Computed values

When PbCu2AgSe4 [I-42m] is calculated with DFT-PBEsol, the heat of formation is -0.1 eV per atom.